First-principles data

Within AM05, a neutral native nitrogen interstitial (N_i) in rhombohedral YSc3AlN5 [R3m, #160] (30-atom cell) (remark: doubtful) is found to have a net spin moment of the cell of 0.043 μB and a largest spin moment on one atom of 0.014 μB.
Within PBEsol, the (110) surface of Li3Cd [Fm-3m] (11.6 Å film) is found to have a mean distance to the nearest neighbour of 2.781 Å, a distance between the film's outermost nuclei of 9.499 Å and a shortest distance between two atoms of 2.726 Å.
Within RPBE+D3, trigonal InGaNAs (11-20) [P3m1, #156] (7.4 Å film) is found to have an electron affinity of 4.16 eV.
Within PBE, InSn [C2/m] is found to have a shortest distance between two atoms of 2.997 Å.
Within PBE, tetragonal ordered Si0.5Ge2.5C [P-42m, #111] is found to have a bulk modulus of 97 GPa.
A sheet of MnBiSbTe4 [R3m] (2 layers) was studied in r²SCAN+rVV10, where its electron affinity equals 3.98 eV.
Within PBEsol, an iron dopant on a molybdenum site (Fe_Mo) in a sheet of TaMoS4 (16.7% Fe) (remark: doubtful) is found to have a density of states within about 0.4 eV of the Fermi level of 0.345 states/eV per atom.
The (100) surface of Si3CGe2 [I-4m2] (9.1 Å film) was studied in PBE, where its theoretical band gap equals 0.00 eV.